First-principles data

1. CoPd$_2$(001) (Immm), 12.1 Å slab: r²SCAN work function 4.38 eV
2. Hf3CrCo8 (R3m), neutral Cr-on-Co antisite (site 4 of 4), 36-atom cell: r²SCAN mean outward shift of the defect site's first shell of neighbours 0.014 Å, largest shift of a host atom 0.040 Å
3. VTi$_3$C$_3$N(11$\bar{2}$0) (R3m), 6.0 Å slab: GGA-PBEsol work function 3.91 eV
4. In3AlSb4 (R3m): r²SCAN lattice constant a 4.569 Å, lattice constant c 44.74 Å
5. BaIr (P6$_3$/mmc): GGA-PBEsol volume 29.1 Å³ per atom
6. Pt2SSe2Te (Pm), Sb substituting for Te (site 2 of 2), 1 in 4: MS0 (remark: doubtful: it includes the strain energy of another functional's geometry) substitution energy 0.15 eV
7. Sr$_2$Au$_4$ZnGe$_3$ (P$\bar{4}$m2), neutral gold vacancy (site 2 of 3), 30 atoms/cell: HSE density of states within about 0.4 eV of the Fermi level 0.357 states/eV per atom
8. ordered GaTe$_{0.125}$Se$_{0.375}$S$_{0.5}$ (Pm), phosphorus replacing sulfur (site 1 of 4), on 1 of 8 sublattice sites: r²SCAN+D3(BJ)-ATM+SOC (remark: doubtful: it includes the strain energy of another functional's geometry) substitution energy 1.78 eV